| Formula | Theory | Remark | Electron barrier [eV] | Hole barrier [eV] |
|---|---|---|---|---|
| film of body-centered tetragonal In (110) on cubic In2O3 (100) | r2SCAN+rVV10 with HSE06 band edges | this method failed a lab check: a barrier's change between two metals on one substrate | -0.331 | 2.93 |
| Fm-3m Au(100) on Pm-3m BaZrO3(100) | r2SCAN+rVV10 with HSE06 band edges | this method failed a lab check: a barrier's change between two metals on one substrate | 1.98 | 2.70 |
| film of orthorhombic YGe (001) on cubic SrO (100), fit 2 | r2SCAN+rVV10 with HSE06 band edges | this method failed a lab check: a barrier's change between two metals on one substrate | 1.00 | 3.77 |
| ScSi/Si (110) Schottky junction | r2SCAN with HSE06 band edges | - | 0.430 | 0.689 |